Simulation summary

HgMgS2 (space group P4/mmm) was studied in PBE+D3(BJ), where its DOS near EF (about ±0.2 eV) equals 0.206 states/eV per atom and its ⟨vF⟩ equals 5.681 10⁵ m/s.
VTaC2 (space group #187) was studied in MS2, where its DOS near EF (about ±0.2 eV) equals 0.452 states/eV per atom and its ⟨vF⟩ equals 4.011 10⁵ m/s.
Within r2SCAN+rVV10, Al2Ru (space group Fm-3m) is found to have a DOS near EF (about ±0.2 eV) of 0.383 states/eV per atom, a ⟨vF⟩ of 8.247 10⁵ m/s, a G_VRH of 44.98 GPa, an aggregate Young's modulus Y (VRH) of 121.8 GPa, a C11 of 199.6 GPa and a C12 of 107.7 GPa.
Within BLYP, ordered Hf0.5Zr0.5N (space group #12) (+3% uniaxial strain along [001]) is found to have a DOS near EF (about ±0.2 eV) of 0.255 states/eV per atom.
Within DFT (r2SCAN), L12 Pt3Zn is found to have a DOS near EF (about ±0.2 eV) of 0.880 states/eV per atom.
Within WC, ordered Hf0.5Ti0.5N (space group #12) is found to have a DOS near EF (about ±0.2 eV) of 0.330 states/eV per atom.
ZrMoPd6 (space group #25) (on the lattice of ZrMoNi6) was studied in DFT-PBE, where its DOS near EF (about ±0.2 eV) equals 0.536 states/eV per atom.
ordered Zr0.5Ti0.5N (space group #187) (+1.5% biaxial strain in the (0001) plane) was studied in DFT-PBE, where its DOS near EF (about ±0.2 eV) equals 0.260 states/eV per atom.
Co4GePt (space group P-6m2) was studied in DFT (r2SCAN), where its DOS near EF (about ±0.2 eV) equals 0.987 states/eV per atom, its near-EF spin polarization equals -65.61 % and its maximum local spin moment equals 2.039 μB.
TiAl (space group P-6m2) (-0.8% biaxial strain in the (11-20) plane) was studied in DFT (r2SCAN), where its DOS near EF (about ±0.2 eV) equals 1.161 states/eV per atom, its ⟨vF⟩ equals 3.174 10⁵ m/s, its energy difference ΔE with respect to the unstrained lattice equals 0.931 meV per atom and its mean in-plane normal stress in the tension-positive convention equals -0.985 GPa.
A 2D form of Ti2S2Se was studied in DFT-PBE, where its DOS near EF (about ±0.2 eV) equals 0.795 states/eV per atom.
TaVCo4 (space group #216) (-2.4% uniaxial strain along [001]) was studied in DFT (LDA), where its DOS near EF (about ±0.2 eV) equals 1.750 states/eV per atom and its maximum local spin moment equals 0.002 μB.
Si5C3 (space group #160) (at 2 GPa) was studied in DFT-PBEsol, where its DOS near EF (about ±0.2 eV) equals 0.290 states/eV per atom.
Within DFT (r2SCAN), PtSn4 (space group #68) (-2.4% biaxial strain in the (001) plane) is found to have a DOS near EF (about ±0.2 eV) of 0.281 states/eV per atom, an energy difference ΔE with respect to the unstrained lattice of 12.48 meV per atom and a mean in-plane normal stress in the tension-positive convention of -3.699 GPa.
Within optB88-vdW, Sn4SiGe3 (space group Cm) (+1.5% biaxial strain in the (001) plane) is found to have a DOS near EF (about ±0.2 eV) of 0.113 states/eV per atom, an energy difference ΔE with respect to the unstrained lattice of 3.644 meV per atom and a mean in-plane normal stress in the tension-positive convention of 1.241 GPa.
Within DFT (LDA), TiTaSi4 (space group #22) is found to have a DOS near EF (about ±0.2 eV) of 0.255 states/eV per atom.
Within rSCAN, NbW2CN2 (space group #156) is found to have a DOS near EF (about ±0.2 eV) of 0.306 states/eV per atom.
Co5Ge2Si3 (space group P4/mmm) (at 6 GPa) was studied in DFT-PBEsol, where its DOS near EF (about ±0.2 eV) equals 0.632 states/eV per atom, its near-EF spin polarization equals -26.24 % and its maximum local spin moment equals 0.520 μB.
Within rVV10, ZnCuS2 (space group #129) (at 2 GPa) is found to have a DOS near EF (about ±0.2 eV) of 0.408 states/eV per atom.
B2 NiAl (space group Pm-3m) was studied in DFT-PBE, where its DOS near EF (about ±0.2 eV) equals 0.428 states/eV per atom and its ⟨vF⟩ equals 7.175 10⁵ m/s.
Within DFT-PBE, ZrZnP (space group #189) (+1.2% uniaxial strain along [0001]) is found to have a DOS near EF (about ±0.2 eV) of 0.572 states/eV per atom, an energy difference ΔE with respect to the unstrained lattice of 0.745 meV per atom and a σ_uniaxial (tensile > 0) of 1.329 GPa.
Within DFT-PBEsol, CsCl-type PdCu (remark: doubtful) is found to have a DOS near EF (about ±0.2 eV) of 0.682 states/eV per atom.
CoNi2Cu2 (space group R3m) was studied in DFT-PBEsol, where its DOS near EF (about ±0.2 eV) equals 0.963 states/eV per atom, its near-EF spin polarization equals -52.52 % and its maximum local spin moment equals 1.586 μB.
TaN (space group P63mc) (at 8 GPa) was studied in r2SCAN+SOC, where its DOS near EF (about ±0.2 eV) equals 0.179 states/eV per atom.